Zr2TcPd (Fm-3m) by r²SCAN => wavelength (dip in reflectance) 420 nm, reflectance (dip in reflectance) 46 %
CaYCo2Si4 (Amm2) by r²SCAN => wavelength (dip in reflectance) 520 nm, reflectance (dip in reflectance) 34 %
La2CuGa10 (I4/mmm) by r²SCAN => wavelength (dip in reflectance) 400 nm, reflectance (dip in reflectance) 62 %
NbBe2 (Fd-3m) by r²SCAN => wavelength (dip in reflectance) 600 nm, reflectance (dip in reflectance) 50 %
BaAgAl (P21/c) by r²SCAN => wavelength (dip in reflectance) 440 nm, reflectance (dip in reflectance) 44 %
Hf2Rh3Zn (P-3m1) by r²SCAN => wavelength (dip in reflectance) 550 nm, reflectance (dip in reflectance) 38 %
ZrIr3 (P63/mmc) by r²SCAN => wavelength (dip in reflectance) 500 nm, reflectance (dip in reflectance) 50 %
BaCa2Mg (I4/mmm) by r²SCAN => wavelength (dip in reflectance) 540 nm, reflectance (dip in reflectance) 44 %
Sr3RhIn3Sn2 (P-62m) by r²SCAN => wavelength (dip in reflectance) 400 nm, reflectance (dip in reflectance) 47 %
TaPdAl2 (P4/mmm) by r²SCAN => wavelength (dip in reflectance) 480 nm, reflectance (dip in reflectance) 50 %
Y8CTe4S3 (R-3m) by r²SCAN => wavelength (dip in reflectance) 400 nm, reflectance (dip in reflectance) 24 %
SrYGa3 (Cmcm) by r²SCAN => wavelength (dip in reflectance) 490 nm, reflectance (dip in reflectance) 38 %
V2WCr (P4/mmm) by r²SCAN => wavelength (dip in reflectance) 690 nm, reflectance (dip in reflectance) 57 %
MgHf5Pd6 (Immm) by r²SCAN => wavelength (dip in reflectance) 390 nm, reflectance (dip in reflectance) 28 %
Y3Mg3IrCu2 (P-62m) by r²SCAN => wavelength (dip in reflectance) 470 nm, reflectance (dip in reflectance) 42 %
Au4SnP10 (R3m) by r²SCAN => wavelength (dip in reflectance) 670 nm, reflectance (dip in reflectance) 40 %